DFT results

Q: What does DFT (PBEsol) give for the band of the O-H stretch of hydrogen-bonded OH bonded to Si (one mode per cell) at the reacting site before the step O-MoCl3(OH)* + H2O → O-MoCl2(OH)2* + HCl (earlier: MoCl5 binds at O-H and loses Cl as HCl, then H2O replaces the grafted group's Cl with OH, releasing HCl) on α-cristobalite SiO2(101) surface with 4.9 single silanol groups per nm² (1.6 nm² cell)?
A: The mean bond distance of the stretching bonds is 0.988 angstrom.